{"compound": "RbCrUO6", "space_group": "P21/c", "system": "gap: HSE06, wavelength: 228, period: 92, width: 28, height: 138", "method": "r2SCAN+U with the gap of HSE06, with independent particles", "film refractive index at 228 nm": 2.08, "optical constant k of the film at 228 nm": 0.71}